CsHoCdTe3 (Cmcm) / DFT (r2SCAN) / density 5.77 g/cc / energy relative to competing phases -16 meV/atom; vs expt.: density = 5.977 g/cm³ (orthorhombic, calculated from X-ray cell)
GaPdEu (Pnma) / DFT (PBE) / density 8.48 g/cc / energy relative to competing phases -38 meV/atom / atomization energy per atom 3.53 eV/atom / Fermi-level density of states 0.99 per eV per atom
RbCsO (Pmn2₁) / DFT (r2SCAN) / density 4.40 g/cc / energy relative to competing phases 44 meV/atom / atomization energy per atom 2.47 eV/atom
LuHBr₂ (R3m) / r2SCAN+rVV10 / density 6.68 g/cc / energy relative to competing phases -33 meV/atom / atomization energy per atom 4.14 eV/atom